Computed values

* Na₂YRhO₄ in P2/m, no. 10: DFT (r2SCAN) conduction-band effective mass 1.10 m_0
* Na₄NiSeO₆ in C2, no. 5: r2SCAN+U conduction-band effective mass 0.53 m_0
* RbSmCdCl₆ in P3̄1c, no. 163: r2SCAN+rVV10 conduction-band effective mass 1.20 m_0
* Rb₂UF₆ in Immm, no. 71: r2SCAN+U conduction-band effective mass 39.00 m_0
* K₂Mo₂O₇ in C2/m, no. 12: DFT (r2SCAN) conduction-band effective mass 9.00 m_0
* EuSi(PO4)2 in C2/m: DFT (r2SCAN) conduction-band effective mass 0.53 m_0
* ZnCoCr₄O₈ in F4̄3m, no. 216: r2SCAN+U conduction-band effective mass 1.90 m_0
* YVO₃ in C2/c, no. 15: r2SCAN+U conduction-band effective mass 15.00 m_0
* TlPuO2(CO3) in P63/mmc: DFT (r2SCAN) conduction-band effective mass 11.00 m_0
* Ba₄Pt₃O₉ in P1, no. 1: DFT (r2SCAN) conduction-band effective mass 5.00 m_0
* NiCr2GeO6 in R3: r2SCAN+U conduction-band effective mass 2.40 m_0
* NH4BC4N4 in I41/a: r2SCAN+rVV10 conduction-band effective mass 16.00 m_0
* CsNa2CuO2 in Pnnm: DFT (r2SCAN) conduction-band effective mass 0.73 m_0
* CsK₂F₃ in P3̄m1, no. 164: DFT (r2SCAN) conduction-band effective mass 0.51 m_0
* FrSmO₂ in R3̄m, no. 166: DFT (r2SCAN) conduction-band effective mass 0.44 m_0
* Sr₂AcUO₆ in P2₁/c, no. 14: r2SCAN+U conduction-band effective mass 2.50 m_0
* SrCaTeSe in R3m, no. 160: r2SCAN+rVV10 conduction-band effective mass 0.38 m_0
* RbMgBi in P4/nmm, no. 129: r2SCAN+rVV10 conduction-band effective mass 0.10 m_0
* MgGeN2 in Cm: DFT (r2SCAN) conduction-band effective mass 0.24 m_0
* Na2LiTlCl4 in Cmcm: r2SCAN+rVV10 conduction-band effective mass 1.20 m_0
* K₂LiCoH₆ in P3̄m1, no. 164: DFT (r2SCAN) conduction-band effective mass 1.10 m_0
* Ba₂VO₄ in P2₁/c, no. 14: r2SCAN+U conduction-band effective mass 6.10 m_0
* Na2Nb4O7(SeO3)4 in P-1: DFT (r2SCAN) conduction-band effective mass 2.80 m_0
* LiCrV(PO₄)₂(OH)₂ in P1, no. 1: r2SCAN+U conduction-band effective mass 2.80 m_0